Within HSE06, a sheet of CoSeBr (C2/m) (2 layers) is found to have an E_vac − E_CBM of 4.33 eV.
Within PBEsol+D3(BJ), the (010) facet of MgCd3SSe3 (Cm) (8.5 Å thin film) is found to have an E_vac − E_CBM of 4.18 eV.
Within HSE06@PBE, an atomically thin sheet of W3MoS7Se (Pm) (number of layers: 1) (remark: doubtful) is found to have an E_vac − E_CBM of 3.50 eV.
Within TASK, a slab model of the (11-20) surface of HgZn2S3 (≈8-Å-thick layer, indices in the ordered crystal's lattice basis) is found to have an E_vac − E_CBM of 3.50 eV.
A (100) film of CsBi2F7 (about 7 Å thick (on the ordered crystal's own axes)) was studied in r2SCAN, where its E_vac − E_CBM equals 2.46 eV.
Within vdW-DF-C09, an atomically thin sheet of InCrS3 is found to have an E_vac − E_CBM of 4.95 eV.
The (010) facet of LuYO4 (Cm) (5.4 Å thin film) was studied in TM (remark: doubtful: the run may have ended in a false, metastable or unconverged electronic or spin state), where its E_vac − E_CBM equals 2.50 eV.
Within PBEsol+SOC, the (010) surface of Mn2ZrWO8 (Cmmm) (3.5 Å film) (remark: not the ground state) is found to have an E_vac − E_CBM of 5.91 eV.
Within HSE06, the (110) facet of Lu2Ge2O7 (C2/m) (5.4 Å thin film) is found to have an E_vac − E_CBM of 2.86 eV.
Within PBEsol+D3, the (010) facet of BaMgSi (Pnma) (4.8 Å thin film) is found to have an E_vac − E_CBM of 0.95 eV.
Within vdW-DF2, an atomically thin sheet of HfSeTe (P-3m1) (2-layer) is found to have an E_vac − E_CBM of 5.00 eV.
The (11-20) facet of Ca2AsI (R-3m) (6.5 Å thin film) was studied in r2SCAN+rVV10, where its E_vac − E_CBM equals 2.67 eV.
The (100) surface of Cd3Zn2SeTe4 (I-4m2) (8.8 Å film) was studied in BEEF-vdW, where its E_vac − E_CBM equals 4.17 eV.
Within vdW-DF-cx, an atomically thin sheet of BiSbTe3 (Pmn21) (2-layer) is found to have an E_vac − E_CBM of 4.29 eV.
Within optB88-vdW, the (11-20) surface of WMoSi2C4 (P3m1) (7.7 Å film) is found to have an E_vac − E_CBM of 4.71 eV.
Within TASK, the (100) facet of InGa4PAs4 (Imm2) (8.1 Å thin film) is found to have an E_vac − E_CBM of 3.41 eV.
Within TM, the (100) facet of AgMnO2 (C2/m) (10.7 Å thin film) (remark: not the ground state) is found to have an E_vac − E_CBM of 4.16 eV.
The (001) facet of PtBiSb (P213) (6.6 Å thin film) was studied in r2SCAN, where its E_vac − E_CBM equals 4.41 eV.
Within r2SCAN, the (11-20) facet of β-SrCN2 (3.9 Å thin film) is found to have an E_vac − E_CBM of 1.43 eV.
The (010) facet of RbGeF2Cl (P21/m) (18.0 Å thin film) was studied in r2SCAN, where its E_vac − E_CBM equals 2.19 eV.
The (101) facet of Hg2SiS4 (I-42m) (10.1 Å thin film) was studied in HSE06, where its E_vac − E_CBM equals 4.14 eV.
Within HISS, an atomically thin sheet of Pt4S3Se5 (remark: doubtful) is found to have an E_vac − E_CBM of 3.99 eV.
The (010) facet of MgPb3S3Se (Cm) (6.1 Å thin film) was studied in r2SCAN, where its E_vac − E_CBM equals 3.97 eV.
The (10-10) facet of CdSn3Se4 (R-3m) (6.0 Å thin film) was studied in HISS, where its E_vac − E_CBM equals 4.74 eV.